{"compound": "a Si dangling bond (backed by two Ge and one Si) with As in place of the Si near the interface of HfO2/SiO2 on Si0.75Ge0.25(001) strained to Si", "system": "0.6 Å into the Si0.75Ge0.25 from interface 4, the lower (001) face of Si0.75Ge0.25 against SiO2", "method": "DFT (r2SCAN)", "remark": "one site in one model; shallow levels aren't counted", "q (E_VBM ≤ EF ≤ E_CBM, Si0.75Ge0.25) [e]": 0.00}
{"compound": "Si dangling bond (backed by two Si and one Ge) with added F near the interface of SiO2 on Si0.75Ge0.25(110) strained to Si", "system": "0.9 Å into the Si0.75Ge0.25 from interface 2", "method": "DFT (r2SCAN)", "remark": "one site in one model; shallow levels aren't counted; a lower structure may be missing", "q (E_VBM ≤ EF ≤ E_CBM, Si0.75Ge0.25) [e]": 0.00}